First-principles data

crystal  symmetry  case  method  heat of solution of Tl on Pb's site [eV]  heat of solution of Tl on Pb's site at saturation [eV]  change of volume by one atom of Tl on Pb's site [Å³]
Pb3Sr5  I4/mcm, no. 140  single thallium impurity atom  r2SCAN meta-GGA  0.12  0.57  -2.1